{"compound": "CdCN3H6Br3", "space_group": "C2/c", "system": "valence-band holes", "method": "r²SCAN with spin–orbit coupling", "Seebeck coefficient at 300 K (doping 1e+18 per cm³) [μV/K]": 717, "Seebeck coefficient at 300 K (doping 1e+19 per cm³) [μV/K]": 518, "Seebeck coefficient at 300 K (doping 1e+20 per cm³) [μV/K]": 320, "Seebeck coefficient at 300 K (doping 1e+21 per cm³) [μV/K]": 115}
{"compound": "Bi2 O11 Ti4", "space_group": "C2/m", "system": "valence-band holes", "method": "r²SCAN with spin–orbit coupling", "Seebeck coefficient at 300 K (doping 1e+18 per cm³) [μV/K]": 648, "Seebeck coefficient at 300 K (doping 1e+19 per cm³) [μV/K]": 450, "Seebeck coefficient at 300 K (doping 1e+20 per cm³) [μV/K]": 252, "Seebeck coefficient at 300 K (doping 1e+21 per cm³) [μV/K]": 65}
{"compound": "ScInSe3", "space_group": "Cmc21", "system": "holes", "method": "HSE06 with spin–orbit coupling", "Seebeck coefficient at 300 K (doping 1e+18 per cm³) [μV/K]": 458, "Seebeck coefficient at 300 K (doping 1e+19 per cm³) [μV/K]": 265, "Seebeck coefficient at 300 K (doping 1e+20 per cm³) [μV/K]": 101, "Seebeck coefficient at 300 K (doping 1e+21 per cm³) [μV/K]": 32}
{"compound": "double perovskite Ba2YSbO6", "system": "valence-band holes", "method": "r²SCAN with spin–orbit coupling", "Seebeck coefficient at 300 K (doping 1e+18 per cm³) [μV/K]": 748, "Seebeck coefficient at 300 K (doping 1e+19 per cm³) [μV/K]": 550, "Seebeck coefficient at 300 K (doping 1e+20 per cm³) [μV/K]": 353, "Seebeck coefficient at 300 K (doping 1e+21 per cm³) [μV/K]": 166}